{"formula": "monoclinic AlO3Sb", "sg": "Cm, monoclinic", "case": "on the lattice of SbGaO3", "xc": "HSE06", "calculated band gap [eV]": 4.01}
{"formula": "Ta6VFe", "sg": "Pmmm", "xc": "r²SCAN", "net moment [μB per atom]": 0.10}
{"formula": "trigonal Hg2MgS3", "sg": "P-3m1, trigonal", "xc": "PET-OMAD-S (machine-learned potential)", "volume [Å³ per atom]": 19.4}
{"formula": "trigonal CSn", "sg": "P3m1, trigonal", "xc": "r2SCAN+D3(BJ)", "calculated band gap [eV]": 1.08}
{"formula": "monoclinic Li2MgS4Si", "sg": "C2, monoclinic", "xc": "r²SCAN", "volume [Å³ per atom]": 20.2}
{"formula": "GeCl2Br2", "sg": "C2/c", "case": "at 3 GPa", "xc": "PBEsol+D3", "volume [Å³ per atom]": 24.5}
{"formula": "orthorhombic BiCa2CdP", "sg": "Cmc21, orthorhombic", "xc": "PBEsol", "volume [Å³ per atom]": 26.2}
{"formula": "Mg4P2BrCl", "sg": "I-4", "xc": "r²SCAN", "density [g/cm³]": 2.204, "mean distance to the nearest neighbour [Å]": 2.498, "lattice constant a [Å]": 5.819, "lattice constant c [Å]": 12.22, "mean distance from the Mg site to its 2 nearest neighbours [Å]": 2.428}
{"formula": "monoclinic Ag3AuZn", "sg": "C2/c, monoclinic", "xc": "PET-OMat-S (machine-learned potential)", "bulk modulus [GPa]": 94}
{"formula": "In3PAs2", "sg": "Imm2", "case": "+1.6% biaxial strain in the (001) plane", "xc": "r²SCAN", "lattice constant a [Å]": 4.341, "lattice constant b [Å]": 13.02, "lattice constant c [Å]": 5.929, "density [g/cm³]": 5.205, "mean distance to the nearest neighbour [Å]": 2.601, "shortest distance from P to its first shell of neighbours [Å]": 2.573}
{"formula": "trigonal Au2BiIn2", "sg": "P3m1, trigonal", "xc": "PET-OMAD-S (machine-learned potential)", "energy of formation [eV per atom]": -0.03}
{"formula": "Nb", "case": "-3% uniaxial strain along [001]", "xc": "LAK", "density of states within about 0.2 eV of the Fermi level [states/eV per atom]": 1.531, "mean Fermi velocity [10⁵ m/s]": 5.401, "energy relative to the unstrained cell [meV/atom]": 8.262, "uniaxial stress, positive in tension [GPa]": -4.154}
{"formula": "trigonal BGaN2", "sg": "P3m1, trigonal", "xc": "MACE-MPA-0 (machine-learned potential)", "energy of formation [eV per atom]": -0.43}
{"formula": "tetragonal Al4MnPd5", "sg": "P4/mmm, tetragonal", "xc": "PBEsol", "remark": "not the ground state", "lowest optical phonon at the zone centre (negative if imaginary) [cm⁻¹]": 64.87}
{"formula": "MgSnSe2", "sg": "P-6m2", "case": "on the lattice of MgZnSe2", "xc": "LDA", "calculated band gap [eV]": 0.00}
{"formula": "cubic CaFeO6SnSr", "sg": "F-43m, cubic", "xc": "LAK", "remark": "doubtful: it includes the strain energy of another functional's geometry", "energy of formation [eV per atom]": -2.34}
{"formula": "triclinic C2H8ClNOSn", "sg": "P-1, triclinic", "xc": "B3PW91", "calculated smallest direct gap [eV]": 5.329}
{"formula": "monoclinic BiNa5O5", "sg": "C2/m, monoclinic", "xc": "r²SCAN", "lattice constant a [Å]": 10.83, "lattice constant b [Å]": 4.526, "lattice constant c [Å]": 6.496, "density [g/cm³]": 4.448, "mean distance to the nearest neighbour [Å]": 2.206, "β of the conventional cell [°]": 108.6}
{"formula": "tetragonal CoInMn", "sg": "I4mm, tetragonal", "xc": "r²SCAN", "energy of formation [eV per atom]": -0.11}
{"formula": "rhombohedral F6NaTa", "sg": "R-3m, rhombohedral", "xc": "PET-MAD-S 1.6 (machine-learned potential)", "volume [Å³ per atom]": 15.8}
{"formula": "orthorhombic Fe6MnPt", "sg": "Pmm2, orthorhombic", "xc": "r²SCAN", "density [g/cm³]": 9.614, "mean distance to the nearest neighbour [Å]": 2.485, "lattice constant a [Å]": 2.926, "lattice constant b [Å]": 4.200, "lattice constant c [Å]": 8.225, "mean distance from the Pt site to its 8 nearest neighbours [Å]": 2.579}
{"formula": "Ga4Al3P6As", "sg": "R3m", "case": "+1% biaxial strain in the (10-10) plane", "xc": "r²SCAN", "mean electron mass [electron masses]": 0.38}
{"formula": "YAlGeO5", "sg": "Pbam", "case": "+1.12% shear strain between [100] and [001]", "xc": "PBEsol", "energy relative to the unstrained cell [meV/atom]": 0.432, "shear stress [GPa]": 1.201}
{"formula": "AuZn2", "sg": "Immm", "xc": "PET-OMat-S (machine-learned potential)", "remark": "doubtful", "lowest optical phonon at the zone centre (negative if imaginary) [cm⁻¹]": 99.93}